First-principles data

Crystal; Symmetry; System; Method; Remark; ω_max(Γ) [1/cm]
Ti-Ag compound Ti₂Ag; #139; constrained to the Zr₂Ag lattice; CHGNet 0.3.0 (machine-learned potential); "doubtful: it relaxed to a cell whose proportions differ from the given one's by over 8%; without LO-TO splitting"; 138